B2Al4N3As3 (P3m1)
functional: PET-OMat-S (machine-learned potential)
volume per atom: 14 Å³/atom

Nb3P2 (P4/mbm)
functional: r2SCAN+SOC
volume per atom: 15 Å³/atom

monoclinic ordered PbS₀.₂₅Se₀.₅Te₀.₂₅ (C2/m), +1.5% biaxial strain in the (001) plane
functional: DFT-PBEsol
volume per atom: 29 Å³/atom

trigonal NbSn₄S₆Se₄ (P3m1)
functional: r2SCAN+D3(BJ)-ATM+SOC
volume per atom: 24 Å³/atom

tetragonal Co₆IrPt (P4/mmm)
functional: DFT (r2SCAN)
volume per atom: 12 Å³/atom

rhombohedral PbHg₃STe₃ (R3m)
functional: DFT (LDA)
volume per atom: 34 Å³/atom

trigonal Eu₂GeN₂O₂ (P3̄m1)
functional: DFT-PBEsol
volume per atom: 16 Å³/atom

NbRu3 (I4/mmm), -2.4% uniaxial strain along [001]
functional: MS1
volume per atom: 14 Å³/atom

monoclinic As₂PTe₃ (Cm)
functional: r2SCAN+D3(BJ)
volume per atom: 26 Å³/atom

orthorhombic Rb₂CuPo₂ (Ibam)
functional: optB88-vdW
volume per atom: 40 Å³/atom

AgZrP2 (P4/nmm)
functional: MS-B86bl
volume per atom: 17 Å³/atom

tetragonal V₂Co₄PtGeSi₄ (I4mm), at 10 GPa
functional: DFT (r2SCAN)
volume per atom: 11 Å³/atom